trigonal Co2RhAl3 in No. 164 by PBEsol -> E_form -0.76 eV atom⁻¹
tetragonal GaAl2PN4 in No. 121 by PET-OMat-S (machine-learned potential) -> E_form -0.58 eV atom⁻¹
tetragonal ZrRuNiSi2 in No. 119 by WC (remark: doubtful: it includes the strain energy of another functional's geometry) -> E_form -0.82 eV atom⁻¹
tetragonal ordered In0.25Al0.75P in No. 121 by PET-OMAD-S (machine-learned potential) -> E_form -0.47 eV atom⁻¹
CdZnSSe in R3m by PBEsol -> E_form -0.61 eV atom⁻¹
hexagonal YAgSn in No. 186 by r2SCAN -> E_form -0.68 eV atom⁻¹
tetragonal ordered PbMo0.5W0.5O4 in No. 82 by PBEsol -> E_form -1.92 eV atom⁻¹
trigonal Y3MgTl2 in No. 164 by LAK (remark: doubtful: it includes the strain energy of another functional's geometry) -> E_form -0.23 eV atom⁻¹
trigonal TaW2 in No. 164 by LDA (remark: doubtful: it includes the strain energy of another functional's geometry) -> E_form -0.09 eV atom⁻¹
cubic Ba2MgWS6 in No. 225 by AM05 -> E_form -1.17 eV atom⁻¹
hexagonal Nb3VN4 in No. 187 by PBE (remark: doubtful: it includes the strain energy of another functional's geometry) -> E_form -1.27 eV atom⁻¹
MgZn2Te3 in I-4m2 by PBE+D3 -> E_form -0.56 eV atom⁻¹
AlB2-type tantalum diboride by LDA (remark: doubtful: it includes the strain energy of another functional's geometry) -> E_form -0.78 eV atom⁻¹ [observed: formation enthalpy -50 kcal/mol (298 K)]
Al2GaP2As in I-4m2 by LDA (remark: doubtful: it includes the strain energy of another functional's geometry) -> E_form -0.49 eV atom⁻¹
defect chalcopyrite CdAl2S4 in I-4 by PET-OMat-S (machine-learned potential) -> E_form -0.98 eV atom⁻¹
hexagonal tantalum monophosphide (TaP) in No. 187 by PBEsol -> E_form -1.03 eV atom⁻¹